Simulation summary

| Crystal | Symmetry | System | Method | Result |
|---|---|---|---|---|
| Sc<sub>2</sub>Ga<sub>2</sub>YN<sub>5</sub> | #119 | - | HSE | computed energy gap 3.03 eV |
| RuNiSi<sub>4</sub> (1 0 1) | #123 | film thickness 15.9 Å | r²SCAN | work function φ 5.15 eV |